| formula | symmetry | method | hole effective mass along the c axis [m_0] | hole effective mass along the b axis [m_0] | hole effective mass along a [m_0] |
|---|---|---|---|---|---|
| Ga2Ca5As6 | Pbam, No. 55 | DFT-r2SCAN | 0.20 | 1.2 | 14 |